Calculated properties

Task: estimate the HISS result for a (0001)-oriented surface of Ca₂RuZn₆ (P-3m1) (11.6 Å slab) (remark: doubtful: it includes the strain energy of another functional's geometry).
Answer: γ_surf 0.74 J/m2

Task: estimate the r²SCAN+rVV10 result for the Hf_Sr defect in cubic double perovskite strontium aluminum tantalate (1 of 8 replaced).
Answer: calculated largest gap near E_F 3.205 eV and calculated HOMO-LUMO gap 0.874 eV

Q: What does r²SCAN+D3(BJ)-ATM give for the neutral Oᵢ defect in BaPtBiO₆ (P312) (cell size N_atoms = 27)?
A: The average DOS within approximately ±0.4 eV of the Fermi level is 0.572 states/eV per atom.

Q: What does r²SCAN give for Y2Ni4GaGe3 (P-4m2)?
A: The average volume per atom is 15.8 A^3/atom.